Computed values

Crystal  System  Theory  Remark  Molecular adsorption energy (negative if bound) [eV]
clean W(110)  MoF6 adsorbed on a full inhibitor layer of aniline (bound by aniline → C6H6N* + ½ H2; 2.7 per nm²), less one molecule per cell,, 1.48 nm² cell  optB88-vdW//r2SCAN+rVV10  not checked against measurements  -4.27
wurtzite-phase ZnO(0001) hydroxylated to a coverage of 5.6 bridge-bonded OH per nm²  MoCl5 adsorbed, 1.08 nm² cell  rev-vdW-DF2//r2SCAN+rVV10  not checked against measurements; includes a rearrangement of the surface; the polar slab has an unscreened field  -4.34